DFT (PBEsol) predicts that a neutral Na vacancy (site 3 of 4) in Na6AsPS8 [P-4] (32-atom cell) has a theoretical largest gap near E$_F$ of 1.665 eV and a theoretical energy separation between the highest filled and lowest empty states of 0.000 eV. LDA (VWN) predicts that Co10 Fe2 Mn2 Ni1 Pd1 [I4/mmm, No. 139] has an electronic DOS in a window of about ±0.4 eV centered on the Fermi energy of 1.498 states/eV per atom, a degree of spin polarisation around E$_F$ of 2.97 % and a largest atomic spin magnetic moment of 2.635 Bohr magnetons. DFT-LDA predicts that an ultrathin sheet of S1 Se1 Ti1 [R3m, No. 160] (1 monolayer) (remark: doubtful) has an electron affinity χ of 5.96 eV. DFT (PBE) gives the (101) facet of Bi$_2$O$_2$Se (bismuth oxyselenide) [I4/mmm, No. 139] (3.7 Å slab) a γ$_{surf}$ of 0.29 J m-2. MACE-MPA-0 (machine-learned potential) gives B1 La1 N1 Ni1 (100) [P4/nmm, No. 129] (5.6 Å slab) a γ$_{surf}$ of 1.47 J m-2. DFT (PBEsol) predicts that the (010) facet of tantalum niobium phosphide (TaNbP$_4$) [Cm, No. 8] (6.5 Å slab) has an average nearest-neighbor distance of 2.376 Å, a film thickness measured between the outermost atomic centers of 4.911 Å and a shortest interatomic contact of 2.169 Å. HSE06@PBE predicts that the (010) surface of SrCaSi [Pnma] (9.8 Å film) has a theoretical E$_g$ of 0.69 eV. DFT (PBE) predicts that the (010) facet of FeAsS (iron arsenide sulfide) [P2$_1$/c, No. 14] (5.6 Å slab) (remark: doubtful) has an electron affinity χ of 4.66 eV. PBE+D3(BJ) gives Bi substituting for Sn in S2 Se2 Sn1 Zr1 [P3m1, No. 156] (substitution level 1/4) (remark: doubtful) a total magnetization of the cell of 0.158 Bohr magnetons and a largest atomic spin magnetic moment of 0.016 Bohr magnetons. SCAN gives C substituting for As (site 2 of 5) in As5 Ga3 In3 P1 [P3m1, No. 156] (C doping level: 6.67%) (remark: doubtful) a total magnetization of the cell of 0.015 Bohr magnetons and a largest atomic spin magnetic moment of 0.001 Bohr magnetons. r2SCAN meta-GGA gives N substituting for O in alpha-quartz SiO2 [P3221] (1 in 18) a total magnetization of the cell of 1 Bohr magnetons. HSE03 predicts that the (010) surface of CrTiHfN3 [Imm2] (6.5 Å film) (remark: doubtful) has a net magnetic moment μ of 0.44 μB per atom. PBE+D3(BJ) gives a sheet of Bi2Sb2S3Te3 [Cm] (1 layer) an average nearest-neighbor distance of 2.818 Å, a thickness between the outermost atoms of 7.272 Å, a cell length a of 4.124 Å and a b of 7.133 Å. r2SCAN meta-GGA predicts that In3Al2GaP2As4 [C2] (remark: doubtful: it includes the strain energy of another functional's geometry) has a formation energy per atom of -0.47 eV atom⁻¹. DFT (PBE) predicts that Ge1 Ni2 Ru2 Si1 [P3m1, No. 156] has a theoretical E$_g$ of 0.00 eV. DFT (PBEsol) predicts that the (100) facet of Co-Pd compound CoPd [Pmmn, No. 59] (7.9 Å slab) has a workfunction of 4.60 eV.